DFT results

## amorphous SiO2 with 4.1 OH per nm², band of the O-H stretch of OH bonded to Si (one mode per cell) at the reacting site after the step (O)2Hf(NEtMe)2* + H2O → (O)2Hf(NEtMe)(OH)* + HNEtMe (earlier: Hf(NEtMe)4 binds at O-H and loses NEtMe as HNEtMe, then the grafted group loses NEtMe as HNEtMe to another O-H), 1.5 nm² cell
rev-vdW-DF2 results
remark: not checked against measurements; one small patch, and a learned potential made the glass; the product may have lower forms
infrared intensity I$_{⊥}$ (per cell, field perpendicular to the surface plane): 24 km/mol